{"compound": "clean Cu₂O(111) surface", "system": "surface Cu atom (bonded to O, and to O of the adsorbate; 0.6 Å below the adsorbate-free surface's top heavy atom) beside intact adsorbed acetic acid, coverage 0.81 × 10¹⁴ cm⁻²", "method": "r2SCAN ΔSCF on r2SCAN+rVV10 geometries", "remark": "its lab check passed, but had no case like this; another termination may be more stable; the surface is metastable, as it has a lower form; includes a rearrangement of the slab; less sure for a transition metal in a compound", "ΔBE(Cu 2p3/2) vs. the substrate peak [eV]": 0.27, "initial-state contribution to the Cu 2p3/2 core-level shift relative to the substrate peak [eV]": -0.11, "Cu 2p3/2 core-level shift from the substrate line (final-state part only) [eV]": 0.38}